DFT results

| Compound | Symmetry | Case | Method | Remark | ω$_{max}$(Γ) [cm^-1] |
|---|---|---|---|---|---|
| VCo$_3$Zn$_2$ intermetallic | P4/mmm, #123 | - | r2SCAN | without LO-TO splitting | 303 |
| HfZrPtS6 | P3m1 | - | rVV10 | without LO-TO splitting | 335 |
| MgPt$_6$Cu intermetallic | Fm-3m, #225 | - | SG4 | without LO-TO splitting | 304 |
| AlB2GaIn2N6 | P1 | at 1.5 GPa | r2SCAN | without LO-TO splitting | 1292 |
| HfCrPt$_4$ intermetallic | Pmmm, #47 | - | PET-OMat-S (machine-learned potential) | not the ground state; without LO-TO splitting | 199 |
| hafnium rhodium phosphide HfRhP | F-43m, #216 | - | LDA | without LO-TO splitting | 264 |
| As$_4$SiS$_8$ | F-43m, #216 | P = 2 GPa | r2SCAN+D4 | without LO-TO splitting | 494 |
| NbPt$_6$Ga intermetallic | P4/mmm, #123 | - | MACE-MPA-0 (machine-learned potential) | without LO-TO splitting | 199 |
| delafossite ScCuO2 | R-3m | - | PBEsol | without LO-TO splitting | 693 |
| Ti2ZnIn | P4/mmm | - | r2SCAN | without LO-TO splitting | 285 |
| Ga$_2$PSb | C2/m, #12 | - | HSE06 | without LO-TO splitting | 177 |
| barium zinc silicide Ba$_2$ZnSi | R3m, #160 | - | HSE06 | without LO-TO splitting | 276 |
| Ti$_4$Fe intermetallic | I4/m, #87 | - | PBEsol | without LO-TO splitting | 284 |
| In$_4$AsBi$_3$ | P-43m, #215 | lattice parameters set to Ga$_4$AsBi$_3$ values | HSE06 | without LO-TO splitting | 250 |
| Pb$_2$Cd$_2$STe$_3$ | P3m1, #156 | - | PET-MAD-S 1.6 (machine-learned potential) | without LO-TO splitting | 239 |
| HfSn3O8 | P2/m | - | PBEsol | without LO-TO splitting | 754 |